Relaxed structures from a DFT study of these cases:
- the reaction Sn(OiPr)2* + F* + iPrOH(g) → Sn(OiPr)3* + HF(g) at a top Sn atom (originally bonded to 5 O and 1 F) on fluorinated rutile SnO2(110), with 9.3 F per nm²
- the reaction Sn(OiPr)3* + F* → Sn vacancy + SnF(OiPr)3(g) at a top Sn atom (originally bonded to 5 O and 1 F) on fluorinated rutile SnO2(110), with 9.3 F per nm²
- the reaction Sn* + 4 F* → Sn vacancy + SnF4(g) at a top Sn atom (originally bonded to 5 O and 1 F) on fluorinated rutile SnO2(110), with 9.3 F per nm²
- the reaction Sn* + 4 F* + 3 iPrOH(g) → Sn vacancy + SnF(OiPr)3(g) + 3 HF(g) at a top Sn atom (originally bonded to 5 O and 1 F) on fluorinated rutile SnO2(110), with 9.3 F per nm²
- a top Sn atom (originally bonded to 5 O and 1 F) carrying 2 OiPr (the surface has 2 F fewer) on fluorinated rutile SnO2(110), with 9.3 F per nm²
- a top Sn atom (originally bonded to 5 O and 1 F) carrying 3 OiPr (the surface has 3 F fewer) on fluorinated rutile SnO2(110), with 9.3 F per nm²

They can include metastable forms and reference structures, such as a clean host or a free molecule. Learned potentials proposed many of the starting structures, and made any amorphous part.

A slab (C9F21H21O87Sn48), relaxed in r2SCAN+rVV10 with the first 78 atoms held:
186
Lattice="11.7086 0 0 4.0184 10.9974 0 0 0 35" pbc="T T F"
F 2.622 1.834 6.001
F 5.241 3.667 6.001
F 7.865 5.499 6.001
F 10.487 7.33 6.001
F 13.108 9.16 6
F 4.019 10.996 6
F 7.162 0.92 6.77
F 9.783 2.751 6.77
F 12.404 4.586 6.769
F 3.317 6.419 6.77
F 5.939 8.251 6.77
F 8.559 10.085 6.769
Sn 11.705 0.003 7.896
Sn 2.618 1.837 7.897
Sn 5.239 3.67 7.898
Sn 7.86 5.502 7.898
Sn 10.481 7.336 7.897
Sn 13.102 9.168 7.897
O 9.626 0.187 8.003
O 4.697 1.655 8.011
O 12.247 2.02 8.004
O 7.318 3.487 8.01
O 3.159 3.853 8.006
O 9.939 5.321 8.011
O 5.781 5.686 8.006
O 12.56 7.154 8.012
O 8.402 7.519 8.005
O 3.473 8.987 8.01
O 11.023 9.352 8.005
O 6.094 10.82 8.011
Sn 5.851 0.004 8.1
Sn 8.472 1.837 8.101
Sn 11.093 3.67 8.098
Sn 13.714 5.503 8.1
Sn 4.627 7.336 8.1
Sn 7.248 9.169 8.099
O 7.161 0.921 9.353
O 9.782 2.755 9.352
O 12.402 4.587 9.352
O 3.316 6.42 9.352
O 5.937 8.254 9.352
O 8.558 10.087 9.352
O 11.704 0.006 9.982
O 2.617 1.838 9.983
O 5.239 3.671 9.983
O 7.86 5.503 9.983
O 10.481 7.336 9.983
O 13.102 9.17 9.983
Sn 1.308 0.92 11.277
Sn 3.929 2.753 11.277
Sn 6.55 4.586 11.278
Sn 9.171 6.419 11.278
Sn 11.792 8.252 11.277
Sn 14.413 10.085 11.277
O 9.217 0.772 11.363
Sn 7.162 0.921 11.416
O 5.106 1.071 11.364
O 11.839 2.604 11.364
Sn 9.783 2.753 11.415
O 7.727 2.903 11.363
O 2.751 4.437 11.364
Sn 12.404 4.586 11.414
O 10.348 4.736 11.364
O 5.373 6.27 11.362
Sn 3.317 6.42 11.415
O 12.969 6.569 11.362
O 7.994 8.103 11.363
Sn 5.938 8.252 11.415
O 3.882 8.402 11.363
O 10.614 9.936 11.362
Sn 8.559 10.085 11.415
O 6.503 10.235 11.362
O 11.706 0.004 12.594
O 2.618 1.837 12.595
O 5.239 3.671 12.595
O 7.86 5.504 12.595
O 10.482 7.336 12.595
O 13.102 9.169 12.594
O 7.184 0.926 13.401
O 8.574 10.088 13.449
O 9.765 2.732 13.47
O 12.403 4.579 13.455
O 3.324 6.419 13.46
O 5.939 8.246 13.458
Sn 11.706 0 14.634
Sn 2.62 1.841 14.634
Sn 5.246 3.656 14.648
Sn 7.856 5.503 14.635
Sn 10.489 7.326 14.632
Sn 13.098 9.171 14.643
Sn 5.902 0.036 14.739
O 9.667 0.143 14.704
O 4.656 1.692 14.657
O 12.276 1.983 14.716
O 7.296 3.539 14.689
O 3.182 3.824 14.712
O 9.911 5.35 14.698
O 5.8 5.654 14.724
O 12.544 7.177 14.695
O 8.428 7.485 14.712
O 3.456 9.014 14.707
Sn 7.259 9.176 14.738
O 11.046 9.293 14.679
O 6.072 10.853 14.7
Sn 8.433 1.808 14.821
Sn 11.077 3.657 14.751
Sn 13.715 5.5 14.772
Sn 4.633 7.339 14.788
O 7.128 0.916 16.017
O 8.577 10.12 16.019
O 9.78 2.748 16.079
O 12.379 4.581 16.061
O 3.314 6.428 16.074
O 5.968 8.285 16.079
O 11.707 0.005 16.722
O 2.656 1.797 16.722
O 5.248 3.621 16.725
O 7.868 5.488 16.722
O 10.482 7.318 16.712
O 13.093 9.151 16.716
Sn 1.32 0.908 17.96
Sn 3.943 2.719 18.005
O 2.767 4.395 18.018
Sn 6.542 4.572 17.973
O 5.423 6.271 18.031
Sn 9.171 6.416 17.959
Sn 11.773 8.26 17.978
Sn 14.383 10.097 17.964
Sn 8.689 10.165 18.008
O 11.846 2.559 18.097
Sn 9.782 2.713 18.125
Sn 12.413 4.586 18.128
O 10.311 4.726 18.133
Sn 3.332 6.424 18.146
O 12.945 6.598 18.064
O 8.08 8.144 18.133
O 3.888 8.455 18.068
O 9.172 0.711 18.175
O 7.699 2.936 18.208
Sn 5.975 8.279 18.161
O 6.585 10.296 18.16
O 10.607 9.818 18.364
O 5.036 1.09 18.495
F 2.493 1.905 19.329
F 5.088 3.879 19.27
F 7.829 5.581 19.302
F 10.503 7.186 19.328
F 13.186 9.068 19.302
F 4.058 10.975 19.303
Sn 7.545 1.31 19.592
F 12.441 4.559 20.047
O 9.406 2.277 20.103
F 3.348 6.395 20.054
F 6.022 8.284 20.077
H 9.209 10.411 20.569
H 11.329 8.955 20.667
O 6.69 2.628 20.794
H 10.407 4.706 20.962
O 11.806 10.932 20.971
H 4.269 1.478 21.05
H 11.896 2.584 21.141
H 8.664 4.549 21.331
C 9.766 2.708 21.447
H 4.065 3.202 21.421
C 11.115 9.758 21.372
C 9.606 9.921 21.467
C 9.665 4.21 21.589
H 9.12 8.948 21.567
H 11.134 1.062 21.678
C 11.13 2.147 21.785
C 4.485 2.26 21.778
C 5.983 2.398 22.007
H 9.007 2.232 22.078
H 9.313 10.545 22.313
H 5.975 4.509 22.426
H 6.365 1.482 22.478
H 9.869 4.49 22.625
H 12.786 9.211 22.615
H 3.982 1.999 22.712
C 11.714 9.371 22.716
H 11.385 2.395 22.818
C 6.28 3.582 22.916
H 7.342 3.642 23.149
H 11.252 8.451 23.08
H 11.541 10.164 23.448
H 5.723 3.486 23.85

A slab (C9F21H21O87Sn48), relaxed in r2SCAN+rVV10 with the first 78 atoms held:
186
Lattice="11.7086 0 0 4.0184 10.9974 0 0 0 35" pbc="T T F"
F 2.622 1.834 6.001
F 5.241 3.667 6.001
F 7.865 5.499 6.001
F 10.487 7.33 6.001
F 13.108 9.16 6
F 4.019 10.996 6
F 7.162 0.92 6.77
F 9.783 2.751 6.77
F 12.404 4.586 6.769
F 3.317 6.419 6.77
F 5.939 8.251 6.77
F 8.559 10.085 6.769
Sn 11.705 0.003 7.896
Sn 2.618 1.837 7.897
Sn 5.239 3.67 7.898
Sn 7.86 5.502 7.898
Sn 10.481 7.336 7.897
Sn 13.102 9.168 7.897
O 9.626 0.187 8.003
O 4.697 1.655 8.011
O 12.247 2.02 8.004
O 7.318 3.487 8.01
O 3.159 3.853 8.006
O 9.939 5.321 8.011
O 5.781 5.686 8.006
O 12.56 7.154 8.012
O 8.402 7.519 8.005
O 3.473 8.987 8.01
O 11.023 9.352 8.005
O 6.094 10.82 8.011
Sn 5.851 0.004 8.1
Sn 8.472 1.837 8.101
Sn 11.093 3.67 8.098
Sn 13.714 5.503 8.1
Sn 4.627 7.336 8.1
Sn 7.248 9.169 8.099
O 7.161 0.921 9.353
O 9.782 2.755 9.352
O 12.402 4.587 9.352
O 3.316 6.42 9.352
O 5.937 8.254 9.352
O 8.558 10.087 9.352
O 11.704 0.006 9.982
O 2.617 1.838 9.983
O 5.239 3.671 9.983
O 7.86 5.503 9.983
O 10.481 7.336 9.983
O 13.102 9.17 9.983
Sn 1.308 0.92 11.277
Sn 3.929 2.753 11.277
Sn 6.55 4.586 11.278
Sn 9.171 6.419 11.278
Sn 11.792 8.252 11.277
Sn 14.413 10.085 11.277
O 9.217 0.772 11.363
Sn 7.162 0.921 11.416
O 5.106 1.071 11.364
O 11.839 2.604 11.364
Sn 9.783 2.753 11.415
O 7.727 2.903 11.363
O 2.751 4.437 11.364
Sn 12.404 4.586 11.414
O 10.348 4.736 11.364
O 5.373 6.27 11.362
Sn 3.317 6.42 11.415
O 12.969 6.569 11.362
O 7.994 8.103 11.363
Sn 5.938 8.252 11.415
O 3.882 8.402 11.363
O 10.614 9.936 11.362
Sn 8.559 10.085 11.415
O 6.503 10.235 11.362
O 11.706 0.004 12.594
O 2.618 1.837 12.595
O 5.239 3.671 12.595
O 7.86 5.504 12.595
O 10.482 7.336 12.595
O 13.102 9.169 12.594
O 7.176 0.943 13.403
O 8.569 10.101 13.445
O 9.756 2.746 13.475
O 12.391 4.588 13.458
O 3.317 6.428 13.46
O 5.929 8.255 13.455
Sn 11.706 0.002 14.631
Sn 2.61 1.851 14.634
Sn 5.239 3.665 14.642
Sn 7.857 5.505 14.635
Sn 10.485 7.338 14.636
Sn 13.092 9.18 14.643
Sn 5.898 0.043 14.74
O 9.669 0.149 14.692
O 4.649 1.695 14.679
O 12.264 1.986 14.692
O 7.292 3.542 14.705
O 3.175 3.831 14.688
O 9.914 5.361 14.72
O 5.802 5.662 14.708
O 12.539 7.184 14.713
O 8.426 7.484 14.693
O 3.45 9.017 14.725
Sn 7.258 9.175 14.727
O 11.045 9.3 14.656
O 6.074 10.857 14.708
Sn 8.435 1.813 14.828
Sn 11.071 3.658 14.762
Sn 13.708 5.503 14.77
Sn 4.63 7.341 14.789
O 7.155 0.882 16.018
O 8.606 10.062 16.003
O 9.776 2.753 16.101
O 12.38 4.574 16.069
O 3.313 6.421 16.072
O 5.977 8.277 16.072
O 11.699 0.03 16.717
O 2.584 1.865 16.712
O 5.219 3.671 16.706
O 7.875 5.508 16.723
O 10.462 7.385 16.732
O 13.058 9.194 16.723
Sn 6.545 4.567 17.947
Sn 14.401 10.093 17.948
Sn 1.312 0.928 17.964
Sn 3.937 2.73 17.984
O 2.767 4.406 18.033
O 5.427 6.273 18.041
Sn 9.171 6.434 17.972
Sn 11.768 8.287 18.01
O 3.89 8.45 18.027
Sn 8.678 10.166 17.988
Sn 12.411 4.588 18.134
O 10.311 4.753 18.147
Sn 3.328 6.427 18.142
O 12.931 6.607 18.054
O 6.572 10.301 18.127
O 9.222 0.725 18.248
O 5.015 1.089 18.203
O 11.807 2.565 18.157
Sn 9.73 2.754 18.163
O 7.649 2.895 18.176
O 8.08 8.156 18.16
Sn 5.969 8.285 18.153
O 10.614 9.878 18.497
F 2.526 1.893 19.33
F 5.115 3.866 19.262
F 7.846 5.558 19.304
F 10.503 7.221 19.345
F 13.241 9.032 19.282
F 4.084 10.935 19.29
Sn 7.552 1.138 19.556
F 12.486 4.562 20.052
F 3.332 6.445 20.051
F 5.991 8.31 20.068
O 9.141 2.537 20.153
O 5.946 1.756 20.537
H 11.639 8.968 20.812
H 11.785 2.239 20.923
O 12.267 10.934 20.958
H 10.73 4.559 21.147
H 7.263 3.933 21.218
H 10.811 0.8 21.362
H 9.648 10.329 21.447
C 9.75 2.667 21.476
C 11.012 1.845 21.589
H 5.584 4.377 21.558
C 11.732 9.757 21.562
H 9.048 4.706 21.706
C 9.968 4.131 21.797
C 6.037 2.28 21.872
H 3.915 2.609 21.918
C 6.417 3.753 21.881
H 8.993 2.243 22.145
H 13.727 9.127 22.096
C 10.361 9.947 22.181
H 6.789 1.71 22.433
H 4.397 1.017 22.53
C 4.669 2.071 22.499
H 9.991 8.988 22.549
H 11.398 1.909 22.608
C 12.769 9.313 22.582
H 10.325 4.221 22.825
H 6.708 4.064 22.887
H 10.395 10.645 23.019
H 12.446 8.393 23.073
H 12.901 10.088 23.341
H 4.66 2.468 23.516

A slab (C9F21H21O87Sn48), relaxed in r2SCAN+rVV10 with the first 78 atoms held:
186
Lattice="11.7086 0 0 4.0184 10.9974 0 0 0 35" pbc="T T F"
F 2.622 1.834 6.001
F 5.241 3.667 6.001
F 7.865 5.499 6.001
F 10.487 7.33 6.001
F 13.108 9.16 6
F 4.019 10.996 6
F 7.162 0.92 6.77
F 9.783 2.751 6.77
F 12.404 4.586 6.769
F 3.317 6.419 6.77
F 5.939 8.251 6.77
F 8.559 10.085 6.769
Sn 11.705 0.003 7.896
Sn 2.618 1.837 7.897
Sn 5.239 3.67 7.898
Sn 7.86 5.502 7.898
Sn 10.481 7.336 7.897
Sn 13.102 9.168 7.897
O 9.626 0.187 8.003
O 4.697 1.655 8.011
O 12.247 2.02 8.004
O 7.318 3.487 8.01
O 3.159 3.853 8.006
O 9.939 5.321 8.011
O 5.781 5.686 8.006
O 12.56 7.154 8.012
O 8.402 7.519 8.005
O 3.473 8.987 8.01
O 11.023 9.352 8.005
O 6.094 10.82 8.011
Sn 5.851 0.004 8.1
Sn 8.472 1.837 8.101
Sn 11.093 3.67 8.098
Sn 13.714 5.503 8.1
Sn 4.627 7.336 8.1
Sn 7.248 9.169 8.099
O 7.161 0.921 9.353
O 9.782 2.755 9.352
O 12.402 4.587 9.352
O 3.316 6.42 9.352
O 5.937 8.254 9.352
O 8.558 10.087 9.352
O 11.704 0.006 9.982
O 2.617 1.838 9.983
O 5.239 3.671 9.983
O 7.86 5.503 9.983
O 10.481 7.336 9.983
O 13.102 9.17 9.983
Sn 1.308 0.92 11.277
Sn 3.929 2.753 11.277
Sn 6.55 4.586 11.278
Sn 9.171 6.419 11.278
Sn 11.792 8.252 11.277
Sn 14.413 10.085 11.277
O 9.217 0.772 11.363
Sn 7.162 0.921 11.416
O 5.106 1.071 11.364
O 11.839 2.604 11.364
Sn 9.783 2.753 11.415
O 7.727 2.903 11.363
O 2.751 4.437 11.364
Sn 12.404 4.586 11.414
O 10.348 4.736 11.364
O 5.373 6.27 11.362
Sn 3.317 6.42 11.415
O 12.969 6.569 11.362
O 7.994 8.103 11.363
Sn 5.938 8.252 11.415
O 3.882 8.402 11.363
O 10.614 9.936 11.362
Sn 8.559 10.085 11.415
O 6.503 10.235 11.362
O 11.706 0.004 12.594
O 2.618 1.837 12.595
O 5.239 3.671 12.595
O 7.86 5.504 12.595
O 10.482 7.336 12.595
O 13.102 9.169 12.594
O 7.14 0.912 13.404
O 9.765 2.747 13.446
O 12.404 4.595 13.456
O 3.309 6.424 13.461
O 5.947 8.262 13.461
O 8.576 10.106 13.477
Sn 11.701 0.001 14.636
Sn 2.616 1.843 14.637
Sn 5.244 3.665 14.645
Sn 7.85 5.517 14.634
Sn 10.482 7.333 14.623
Sn 13.101 9.181 14.635
O 9.665 0.15 14.66
O 4.653 1.696 14.703
Sn 8.418 1.808 14.744
O 12.268 1.984 14.698
O 7.295 3.549 14.679
Sn 11.081 3.662 14.728
O 3.177 3.826 14.703
O 9.91 5.351 14.702
O 5.795 5.662 14.698
O 12.54 7.182 14.727
O 8.429 7.493 14.691
O 3.458 9.017 14.696
O 11.049 9.297 14.697
O 6.065 10.857 14.725
Sn 5.887 0.029 14.826
Sn 13.712 5.499 14.789
Sn 4.632 7.344 14.772
Sn 7.269 9.188 14.77
O 7.18 0.937 16.019
O 9.776 2.715 16.011
O 12.373 4.546 16.072
O 3.323 6.42 16.074
O 5.96 8.274 16.076
O 8.571 10.091 16.108
O 11.659 0.032 16.734
O 2.608 1.837 16.725
O 5.24 3.68 16.716
O 7.843 5.554 16.712
O 10.455 7.333 16.703
O 13.131 9.189 16.701
Sn 11.818 8.219 17.895
Sn 1.289 0.927 17.959
Sn 3.963 2.73 17.975
Sn 9.646 2.694 17.999
Sn 6.555 4.587 17.976
Sn 9.159 6.425 17.967
O 12.929 6.541 18.015
O 3.866 8.45 18.048
Sn 14.382 10.112 18.017
O 2.75 4.38 18.053
O 10.269 4.711 18.134
O 5.403 6.263 18.068
Sn 3.314 6.408 18.145
Sn 5.937 8.275 18.145
O 10.739 9.917 18.12
O 11.73 2.53 18.155
Sn 12.375 4.54 18.152
O 8.043 8.129 18.16
Sn 8.617 10.133 18.175
O 6.521 10.298 18.158
O 5.099 1.11 18.295
O 7.736 3.042 18.254
O 9.186 0.738 18.398
F 13.208 8.927 19.241
F 2.506 1.921 19.296
F 5.131 3.826 19.293
F 7.832 5.641 19.337
F 10.511 7.289 19.28
F 4.074 10.966 19.337
Sn 7.072 0.444 19.512
F 12.333 4.531 20.067
F 3.278 6.432 20.055
F 5.902 8.311 20.066
O 9.344 10.234 20.145
H 8.87 3.755 20.488
O 6.647 2.027 20.599
H 9.405 2.023 20.676
H 6.706 10.672 20.849
O 12.449 10.767 20.793
C 8.919 2.887 21.149
H 3.684 1.116 21.203
H 7.711 8.343 21.24
H 11.336 8.371 21.244
C 3.46 0.092 21.499
H 6.718 4.502 21.52
C 8.721 10.232 21.463
C 7.519 2.498 21.628
H 13.062 8.148 21.565
H 9.372 8.209 21.864
C 12.146 8.616 21.93
C 8.46 8.802 21.887
H 9.546 3.165 21.998
C 12.311 10.121 22.056
H 9.475 10.685 22.115
C 6.809 3.692 22.247
H 14.443 10.087 22.311
H 7.641 1.712 22.383
H 3.057 0.11 22.514
H 5.808 3.415 22.574
H 11.439 10.528 22.59
C 13.567 10.466 22.843
H 11.904 8.185 22.904
H 8.069 8.791 22.907
H 9.655 0.548 22.961
H 7.374 4.061 23.105
H 13.538 10.005 23.832

A molecule (C9FH21O3Sn), relaxed in r2SCAN+rVV10:
35
C9FH21O3Sn
Sn -0.179 -0.195 -0.027
F -1.837 -1.083 -0.439
O -0.501 1.644 0.53
C -0.69 2.668 -0.465
C -0.98 3.947 0.294
C -1.808 2.299 -1.422
H 0.244 2.786 -1.031
H -1.908 3.843 0.86
H -0.173 4.166 0.992
H -1.083 4.786 -0.396
H -1.567 1.392 -1.984
H -1.974 3.096 -2.149
H -2.735 2.128 -0.871
O 0.854 -0.215 -1.678
C 0.81 -1.383 -2.519
C 1.814 -1.144 -3.629
C 1.116 -2.638 -1.723
H -0.197 -1.467 -2.95
H 1.798 -1.969 -4.343
H 2.819 -1.06 -3.212
H 1.581 -0.22 -4.159
H 2.093 -2.552 -1.243
H 1.119 -3.518 -2.37
H 0.362 -2.814 -0.948
O 0.669 -1.16 1.434
C 0.379 -0.777 2.791
C 1.066 -1.801 3.673
C -1.117 -0.714 3.035
H 0.816 0.214 2.976
H 2.131 -1.843 3.447
H 0.635 -2.789 3.501
H 0.941 -1.542 4.726
H -1.577 -1.677 2.803
H -1.588 0.059 2.42
H -1.33 -0.466 4.077
